DFT results

| compound | system | theory | remark | result | observed |
|---|---|---|---|---|---|
| Zr-terminated SrZrO3(101) (orthorhombic perovskite structure) with an Al(111) overlayer | - | r2SCAN+rVV10 | this method failed its lab check | interface separation energy 1.21 J m⁻²; work of adhesion (limited to the metal's work of cohesion) 1.21 J m⁻²; wetting angle θ 80 ° | - |
| TiN(111)/GaN(10-10) contact | - | r2SCAN | an idealized interface; this method failed its lab check on Si and Ge | barrier height for electrons (ΦB,n) 0.66 eV; p-type Schottky barrier height 1.69 eV | - |
| HfGe2 deposited on BeTe(110) | - | r2SCAN | - | interface energy 0.73 J m⁻² | - |
| CoSi2(001)/Si(001) contact with a half-monolayer Co interface layer and Y dopant on the interfacial Co site | 0.84 × 10¹⁴ atoms per square centimeter | r2SCAN | another sort of site lies lower; the contact is strongly strained; an idealized interface; this method failed its lab check | ΔE_seg (CoSi2 bulk → interface) -3.90 eV | - |
| SiO2(001) [P43212] on a GaN(11-20) [P63mc] substrate | - | r2SCAN+rVV10 with HSE06 band edges | - | band offset VBM(SiO2) − VBM(GaN) -2.21 eV; band offset CBM(SiO2) − CBM(GaN) 2.18 eV | the interface of GaN with SiO2: valence band offset = 2.4 eV (GaN's edge is the higher, ALD film, XPS); the interface of GaN with SiO2 (amorphous): conduction band offset = 3.6 eV (in size, film) |
| I41/amd YSi2(101) on Pbcn MgTe2O5(010) | - | r2SCAN+rVV10 | this method failed a lab check: work of separation | work of separation per unit area 2.16 J m⁻² | - |
| lead occupying the germanium site at the interface of GaAs grown on (001)-oriented germanium | 1.55 × 10¹⁴ atoms per square centimeter | r2SCAN | - | segregation energy from bulk Ge -0.24 eV; change in the band offsets of GaAs relative to Ge 0.06 eV | - |
| Ag3PS4(100) [Pmn21]/HgCdTe2(001) [P-4m2] [zincblende (100)] | - | r2SCAN+rVV10 | - | work of separation per unit area 0.52 J m⁻²; minimum interfacial distance 2.68 Å; interface dipole Δ 0.70 eV | - |
| ScN(100) [Fm-3m] on an AlInP2(112) [P-4m2] [zincblende (110)] substrate | - | r2SCAN+rVV10 with HSE06 band edges | - | band offset VBM(ScN) − VBM(AlInP2) -0.16 eV; band offset CBM(ScN) − CBM(AlInP2) -1.43 eV | - |
| MgSiAs2(101) [I-42d]/Sr2Ta2O7(010) [Cmcm] | - | r2SCAN+rVV10 | - | work of separation per unit area 0.85 J m⁻²; minimum interfacial distance 1.98 Å; interface dipole Δ 0.70 eV | - |
| AlB2(0001) [P6/mmm]/Cu3VSe4(110) [P-43m] | - | r2SCAN+rVV10 | this method failed a lab check: work of separation | work of separation per unit area 0.75 J m⁻² | - |
| ScS(100) [Fm-3m]/BaAu2P4(111) [Fddd] | - | r2SCAN+rVV10 | this method failed a lab check: work of separation | work of separation per unit area 1.06 J m⁻² | - |
| WO3(001) (monoclinic tungsten trioxide structure) with a Ni(111) overlayer | - | r2SCAN+rVV10 | this method failed a lab check: a work of adhesion's change between two substrates | interface separation energy 0.96 J m⁻²; work of adhesion (limited to the metal's work of cohesion) 0.96 J m⁻²; wetting angle θ 128 ° | - |
| GeTe(11-20) [R3m] on a PbClF(001) [P4/nmm] substrate | - | r2SCAN+rVV10 with HSE06 band edges | - | band offset VBM(GeTe) − VBM(PbClF) 3.44 eV | - |
| ZrO2(110) [P21/c]/graphene | - | r2SCAN+rVV10 | this method missed its lab check | out-of-plane ε∞ of the film 4.99 | - |
| GaN/a-Al0.6Sn0.4O1.03N0.44 interface | - | r2SCAN | a learned potential made the glass | dielectric layer mass density 4.491 g cm⁻³ | - |
| Hf4CuSi4 deposited on BP(001) | - | r2SCAN with HSE06 band edges | this method failed its lab check | n-type SBH 0.83 eV; p-type SBH 1.12 eV | - |
| MnSi deposited on Si(001), with interfacial Al | - | r2SCAN with HSE06 band edges | this method failed its lab check | n-type SBH 0.53 eV; p-type SBH 0.59 eV | - |
| Bi2Se3O10(100) [C2/c] on a PbS(111) [Fm-3m] substrate | - | r2SCAN+rVV10 with HSE06 band edges | - | band offset VBM(Bi2Se3O10) − VBM(PbS) -4.40 eV | - |
| Ti5Si3 on AlGaAs2(001) | - | r2SCAN with HSE06 band edges | this method failed a lab check: a barrier's change between two contacts on one III–V crystal; this method failed a lab check: a barrier's change between two nitrides or other such compounds on Si or Ge | n-type SBH 0.72 eV; p-type SBH 1.02 eV | - |
| Zr2Ni deposited on AlGaN2(000-1) | - | r2SCAN | - | interface energy -1.02 J m⁻² | - |
| BeSr/a-ZrO2 interface | - | r2SCAN with HSE06 band edges | a learned potential made the glass; doubtful | p-type SBH 4.389 eV | - |
| BaNiF6(11-20) [R-3m]/InSe(0001) [P63/mmc] | - | r2SCAN+rVV10 | - | work of separation per unit area 0.26 J m⁻²; minimum interfacial distance 2.79 Å; interface dipole Δ 1.33 eV | - |
| Os on 6H-SiC(000-1) | - | r2SCAN | - | interface energy 2.01 J m⁻² | - |